formula; symmetry; theory; result; measured
triclinic La3YCr4O16; No. 1; r2SCAN+U; "density 4.62 g/cm^3; formation energy ΔEcp relative to the most competing phases 15 meV per atom"; -
columbite nickel(II) niobate; -; r2SCAN+U; "density 5.63 g/cm^3; formation energy ΔEcp relative to the most competing phases 37 meV per atom"; -
inverse perovskite Sc3InN; -; r2SCAN; "density 4.94 g/cm^3; formation energy ΔEcp relative to the most competing phases -113 meV per atom; density of states at the Fermi level 0.47 per eV per atom"; -
monoclinic Ag2Sn2Te3; No. 14; r2SCAN+rVV10; "density 6.85 g/cm^3; formation energy ΔEcp relative to the most competing phases 103 meV per atom; cohesion energy 3.07 eV/atom; density of states at the Fermi level 0.05 per eV per atom"; -
monoclinic Mo2O5 (dimolybdenum pentoxide); No. 15; r2SCAN+U; "density 5.55 g/cm^3; formation energy ΔEcp relative to the most competing phases 50 meV per atom"; -
monoclinic Bi(IO3)(SeO3); No. 14; r2SCAN+rVV10; "density 6.15 g/cm^3; formation energy ΔEcp relative to the most competing phases -4 meV per atom; cohesion energy 3.50 eV/atom"; -
monoclinic CoSbTe; No. 14; r2SCAN; "density 8.16 g/cm^3; formation energy ΔEcp relative to the most competing phases -20 meV per atom; cohesion energy 3.36 eV/atom; density of states at the Fermi level 0.21 per eV per atom"; CoSbTe (marcasite type, Pnnm): density 8.11 g/cm³ (298 K, X-ray density)
Y2SeI2; P-3m1; r2SCAN+rVV10; "density 5.42 g/cm^3; formation energy ΔEcp relative to the most competing phases -43 meV per atom; cohesion energy 4.61 eV/atom; density of states at the Fermi level 0.32 per eV per atom"; -
orthorhombic Cs2MgGeTe4; No. 70; r2SCAN+rVV10; "density 4.48 g/cm^3; formation energy ΔEcp relative to the most competing phases -10 meV per atom; cohesion energy 3.08 eV/atom"; -
tetragonal Fe3Pd2; No. 139; r2SCAN; "density 9.40 g/cm^3; formation energy ΔEcp relative to the most competing phases 25 meV per atom; cohesion energy 4.52 eV/atom; density of states at the Fermi level 0.56 per eV per atom"; -
trigonal LiCa2C12As; No. 164; r2SCAN; "density 2.74 g/cm^3; formation energy ΔEcp relative to the most competing phases 7 meV per atom; cohesion energy 6.52 eV/atom; density of states at the Fermi level 0.18 per eV per atom"; -
MgIn2GeP4; Pmn21; r2SCAN; "density 3.91 g/cm^3; formation energy ΔEcp relative to the most competing phases 6 meV per atom; cohesion energy 3.38 eV/atom"; -
orthorhombic LiSr(CN2)(OCN); No. 63; r2SCAN; "density 2.47 g/cm^3; formation energy ΔEcp relative to the most competing phases 78 meV per atom; cohesion energy 5.48 eV/atom"; -
monoclinic CuBS2; No. 9; r2SCAN; "density 3.42 g/cm^3; formation energy ΔEcp relative to the most competing phases 70 meV per atom; cohesion energy 4.37 eV/atom"; -
Ca3N; R-3c; r2SCAN; "density 1.89 g/cm^3; formation energy ΔEcp relative to the most competing phases 30 meV per atom; cohesion energy 3.40 eV/atom; density of states at the Fermi level 0.53 per eV per atom"; -
trigonal Ca2Mg(CO3)3; No. 159; r2SCAN; "density 2.80 g/cm^3; formation energy ΔEcp relative to the most competing phases 12 meV per atom; cohesion energy 5.97 eV/atom"; -
orthorhombic InWO4; No. 62; r2SCAN; "density 6.08 g/cm^3; formation energy ΔEcp relative to the most competing phases 61 meV per atom; cohesion energy 5.65 eV/atom"; -
trigonal La3Sc3Sb5Te; No. 156; r2SCAN; "density 5.94 g/cm^3; formation energy ΔEcp relative to the most competing phases 38 meV per atom; cohesion energy 4.60 eV/atom; density of states at the Fermi level 0.24 per eV per atom"; -
K2FeGeO4; I-4; r2SCAN+U; "density 3.70 g/cm^3; formation energy ΔEcp relative to the most competing phases -23 meV per atom"; -
cubic ThScRu4; No. 216; r2SCAN; "density 10.76 g/cm^3; formation energy ΔEcp relative to the most competing phases 102 meV per atom; cohesion energy 6.15 eV/atom; density of states at the Fermi level 0.55 per eV per atom"; -
rhombohedral TlSe (thallium monoselenide); No. 166; rev-vdW-DF2; "density 7.36 g/cm^3; formation energy ΔEcp relative to the most competing phases 144 meV per atom; density of states at the Fermi level 0.07 per eV per atom"; TlSe (tetragonal, I4/mcm): density 8.2 g/cm³
monoclinic Hg2BeTe3; No. 9; r2SCAN; "density 7.22 g/cm^3; formation energy ΔEcp relative to the most competing phases 23 meV per atom; cohesion energy 2.19 eV/atom"; -
trigonal GeSi3O8; No. 154; r2SCAN; "density 3.07 g/cm^3; formation energy ΔEcp relative to the most competing phases 22 meV per atom; cohesion energy 6.08 eV/atom"; -
hexagonal LaRhSn; No. 189; r2SCAN; "density 8.66 g/cm^3; formation energy ΔEcp relative to the most competing phases -56 meV per atom; cohesion energy 5.15 eV/atom; density of states at the Fermi level 0.83 per eV per atom"; -
tetragonal LiZr2RhIrCuSn2; No. 115; r2SCAN+rVV10; "density 9.80 g/cm^3; cohesion energy 5.46 eV/atom"; -
trigonal CaMg2AsP; No. 156; r2SCAN; "density 2.89 g/cm^3; formation energy ΔEcp relative to the most competing phases 4 meV per atom; cohesion energy 3.49 eV/atom"; -
orthorhombic HfGeSi; No. 63; r2SCAN; "density 9.05 g/cm^3; formation energy ΔEcp relative to the most competing phases 59 meV per atom; density of states at the Fermi level 0.24 per eV per atom"; -
HgZn4Te5; P21; r2SCAN+rVV10; "density 6.24 g/cm^3; formation energy ΔEcp relative to the most competing phases 8 meV per atom; cohesion energy 2.45 eV/atom"; -
wurtzite-derived Mg2SbN3; No. 36; rev-vdW-DF2; "density 4.28 g/cm^3; formation energy ΔEcp relative to the most competing phases 26 meV per atom"; -
trigonal InTi5N4; No. 164; r2SCAN; "density 5.98 g/cm^3; cohesion energy 6.11 eV/atom; density of states at the Fermi level 0.426 per eV per atom"; -
cubic W (wolfram); No. 223; r2SCAN; "density 18.92 g/cm^3; cohesion energy 7.86 eV/atom; density of states at the Fermi level 0.302 per eV per atom"; "density 19.1 g/cm³ (β (A15, Cr3Si type), pycnometric); W (Im-3m): cohesive energy 203 kcal/mol (heat of sublimation)"
cubic Na2Pt; No. 224; r2SCAN+rVV10; "density 3.40 g/cm^3; formation energy ΔEcp relative to the most competing phases 721 meV per atom; cohesion energy 2.26 eV/atom"; -